First-principles data

- ZnAuMg$_{2}$Ba (space group I4mm): PBEsol density of states within about 0.2 eV of the Fermi level 0.690 states/eV per atom, shear modulus (Hill average) 11.25 GPa, Young's modulus (Hill average) 31.07 GPa, elastic constant C11 48.97 GPa, elastic constant C12 39.75 GPa, elastic constant C13 39.48 GPa
- AgBSeS (space group Cc): r2SCAN mean distance from S to its 2 nearest neighbours 1.914 Å, mean distance from Se to its 2 nearest neighbours 2.079 Å
- Zn$_{2}$Ta$_{3}$Zr (space group Fmm2): r2SCAN volume 17.2 Å³ per atom
- TiPd2 (space group Fmmm): PET-MAD-S 1.6 (machine-learned potential) highest zone-centre vibration of the computed cell 265.7 cm⁻¹